Computed values

DFT (PBEsol) gives ordered In0.625Ga0.375 (Pmmm, no. 47) (+2.25% shear, axes [001] and [010]) (remark: doubtful) a DOS near E_F (about ±0.2 eV) of 0.418 states/eV per atom and a strain energy of -0.135 meV atom⁻¹.
MACE-MPA-0 (machine-learned potential) gives rock-salt HgS (Fm-3m) (on the lattice of CdS) an arithmetic mean of the Voigt and Reuss shear moduli of 22.44 GPa, a Young's modulus (Voigt–Reuss–Hill average) of 61.87 GPa, an elastic constant C11 of 115.2 GPa, an elastic constant C12 of 69.73 GPa, an elastic constant C44 of 22.25 GPa and a VRH Poisson's ratio of 0.379.
DFT (PBE) predicts that Co1 Ge2 Lu2 (C2/m, no. 12) has a ΔE_f of -0.74 eV/atom.
PBE+D3(BJ) predicts that Bi8 Te9 (R-3m, no. 166) (+0.75% isotropic strain within the (0001) plane) has a calculated bandgap of 0.00 eV.
DFT (PBEsol) gives CaSrHf2O6 (Amm2) a volume per atom of 13.7 Å³ per atom.
DFT (PBEsol) gives B4 Co2 Fe1 Ni1 (Amm2, no. 38) (uniaxial strain ε = +1.2% along [001]) a lattice parameter a of 6.014 Å, a b of 2.815 Å, a length of lattice vector c of 7.274 Å, a density ρ of 7.434 g/cm3, an average distance from each atom to its closest neighbor of 1.956 Å and a minimum first-shell coordination distance d_min of Fe of 2.080 Å.
hybrid DFT (HSE06) gives NaHS (sodium hydrogen sulfide) (P21/m, no. 11) (+1.8% shear, axes [001] and [010]) a calculated bandgap of 4.45 eV.
RPBE gives bcc lithium metal a compression modulus of 13 GPa. As measured, it has a bulk modulus of 11.6 GPa (isothermal).
DFT (PBEsol) gives B4 magnesium selenide (+1.8% shear, axes [0001] and [11-20]) an orientationally averaged effective hole mass (harmonic average) of 0.526 mₑ, a strain energy of 0.361 meV atom⁻¹ and a shear stress of 0.247 GPa.
LAK predicts that MgCu2-type ZrV2 (-2.4% isotropic strain within the (001) plane) has a DOS near E_F (about ±0.2 eV) of 2.060 states/eV per atom.
DFT (PBE) gives a sheet of Sc2SSe2 a ΔE_f of -1.72 eV/atom.
hybrid DFT (HSE06) predicts that ordered ZnSe0.5Te0.5 (R3m, no. 160) has a calculated bandgap of 1.58 eV. In the lab, ZnSe0.5Te0.5 (alloy, F-43m) shows a band gap of 2.3 eV.